DFT results

We ran HSE06 on Cu₂C₃S₃ (P1̄) and found that its calculated band gap is 0.00 eV.
When a C interstitial defect (Cᵢ) in Zr₆ON (R32) is calculated with r2SCAN, the binding energy of one added C atom is 1.69 eV, the volume that one added C atom takes up is 3.3 Å³ and the change of the cell's net moment with one C atom added is 0.00 μB.
We ran r2SCAN on Pt₂Mo(001) surface (Immm) and found that its surface energy is 2.50 J/m2.
When FePaSb₂ (P4/nmm) is calculated with r²SCAN+rVV10 (remark: the magnetic order is undecided), the largest atomic moment is 2.26 μB, the magnetisation is 0.00 T, the size of the spin polarisation at Fermi level is 0.00 % and the lead of parallel spins over the best other order is -2 meV per magnetic atom.
When a Si interstitial defect (Siᵢ) in monoclinic wolframite scandium orthoniobate is calculated with r2SCAN, the binding energy of one added Si atom is -2.69 eV, the volume that one added Si atom takes up is 14.0 Å³ and the change of the cell's net moment with one Si atom added is 2 μB.
When a N interstitial defect (Nᵢ) in Cd₄SeS₃ (Pmn2₁) is calculated with the study of a defect in HSE06 (with r²SCAN's lattice and size correction), the defect's donor level by HSE06, below the conduction-band bottom is 0.66 eV and the defect's deepest level by HSE06, from the nearer band edge is 0.66 eV.
We ran r²SCAN+rVV10 on InAuLi₆ (R3̄m) and found that its shear modulus is 10 GPa and its Young's modulus is 28 GPa.
We ran r²SCAN, harmonic on PbAgLu (P6̄2m) and found that its lowest optical phonon at Γ (negative if imaginary) by r2SCAN is 12 cm⁻¹, its highest phonon at Γ without the LO shift by r2SCAN is 142 cm⁻¹, its lowest phonon among the waves that double the cell (negative if imaginary) by r2SCAN is -14 cm⁻¹, its most imaginary phonon (negative, or 0 if there is none) by r2SCAN is -14 cm⁻¹ and its top of the phonon spectrum by r2SCAN is 160 cm⁻¹.
When GaNi₂Lu₂ (Immm) (elements: metals) is calculated with PBEsol, the energy of the cheapest swap of two unlike atoms is 0.85 eV.
When the (100) surface of TiSnO4 (Cmmm) is calculated with r2SCAN (remark: on (100), with the saddle 0.04 eV below the gas), the barrier to splitting gaseous H2 in r2SCAN is 0 eV.
We ran HSEsol on Sn₄CrCa₇Se₁₆ (C2/m) and found that its volume is 26.7 Å³/atom.
When CaLa3Pt2 (Pmc21) is calculated with r2SCAN, the bulk modulus is 51 GPa.
We ran r2SCAN on Ag3CuCl4 (Pmn21) and found that its net magnetic moment is 0.00 μB/atom.
When MoTeSe (Pnma) is calculated with r²SCAN+rVV10, the calculated band gap is 0.95 eV.
We ran r2SCAN on MgSr (Pm3̄m) and found that its volume is 37.0 Å³/atom.
When NbLa₃O₄Br₆ (P6₃/m) is calculated with HSE06, the calculated band gap is 3.42 eV.